Simulation summary

We ran r²SCAN on Sn2NaI4Br (Cmcm) and found that its K0 is 12 GPa. We ran r²SCAN on BeZn2Si3As6 (C2) and found that its K0 is 79 GPa. We ran r2SCAN+U on Ni3Rh2O6 (C2/m) and found that its K0 is 181 GPa. When RbCaAs (P4/nmm) is calculated with r2SCAN+rVV10, the K0 is 24 GPa.